Calculated properties

Crystal & Symmetry & Case & Method & Remark & Result \\
\hline
beta-Ga2O3 & - & Tc at the Ga position, q = +2, S = 1, 6-coordinate Ga site, mean Ga–O distance 2.00 Å, near-C1 symmetry & r²SCAN on HSE06 geometries & - & total gallium spin population 0.06 electrons; total oxygen spin population 0.37 electrons; total technetium spin population 1.56 electrons \\
wurtzite GaN & P63mc & interstitial Ir, charge +2, spin 1/2, about Cs symmetry & PBEsol on HSE06 geometries & this charge is never the stable one & total gallium spin population 0.06 electrons; total iridium spin population 0.46 electrons; total nitrogen spin population 0.49 electrons \\